DFT results

Compound  Symmetry  Case  Theory  Result  observed
Sr2Ir3O8  C2/m, no. 12  (100) face  r²SCAN  adsorption energy of H2O by r2SCAN -1.10 eV; adsorption energy of NH3 by r2SCAN -0.94 eV; adsorption energy of H2O less that of NH3 by r2SCAN -0.159 eV  -
Hf3CuO  Cmcm, no. 63  (023) face  r²SCAN  surface energy 1.92 J/m2  -
CrBr2Cl  C2/m  -  r2SCAN+rVV10  energy of formation -1.24 eV/atom  -
Sc2SiTe  R-3m, no. 166  -  r2SCAN+rVV10  bulk modulus 74 GPa  -
MnIn8Ga7Al16O48  C2, no. 5  -  r²SCAN  shear modulus 64 GPa; Young's modulus 164 GPa  -
KCuTe  P63/mmc, no. 194  -  r2SCAN+rVV10  elongation of the equilibrium shape 1.01; flatness of the equilibrium shape 1; mean surface energy of the equilibrium shape 0.47 J/m²; formation energy of a 5 nm particle -0.582 eV per atom; sphericity of the equilibrium shape 0.938  -
AgBi3  R-3m, no. 166  -  r2SCAN+rVV10  shear modulus 18 GPa; Young's modulus 49 GPa  -
BiAlTeO6  P312, no. 149  neutral O vacancy (VO), O-rich limit  r²SCAN  defect formation energy 3.00 eV  -
Zr6Zn23Si  Fm-3m, no. 225  -  r²SCAN  energy of formation -0.34 eV/atom  -
W15RhC16  Fmm2, no. 42  -  r²SCAN  calculated band gap 0.00 eV  -
Ba3Ti2O7  Fmm2, no. 42  -  r²SCAN  net moment 0.00 μB/atom  -
zincblende aluminum arsenide  F-43m, no. 216  -  r²SCAN  electronic permittivity by r2SCAN 8.20  electronic permittivity 8.16 (sphalerite, extrapolated to high frequency)